Simulation summary

Compound & System & Theory & Remark & Effective polar phonon frequency [cm-1] \\
\hline
tetragonal (P42/nmc) HfO2 with Mg on 3.12% of the cation sites, compensating vacancies on 1.56% of the O sites and uncompensated vacancies on 3.12% of the O sites & stress-free, one quasi-random Hf31MgO61 cell & r2SCAN+rVV10 & the tetragonal cell is distorted, and is tetragonal only on average; the cell is held, and may deform if free; the atoms moved further after the cell was relaxed, which leaves some stress & 225 \\
tetragonal (P42/nmc) Hf0.75Zr0.25O2 with Ti on 6.25% of the cation sites & stress-free, one quasi-random Hf23Zr7Ti2O64 cell & r2SCAN+rVV10 & the tetragonal cell is distorted, and is tetragonal only on average; the cell is held, and may deform if free & 187 \\